At the rev-vdW-DF2 level, a 2D sheet of SiSTe (space group P2₁/c) (layer count 1) shows a calculated lowest direct bandgap of 1.975 eV.

According to LDA, LiC₂HO₂ (space group P-1) has a calculated lowest direct bandgap of 3.227 eV.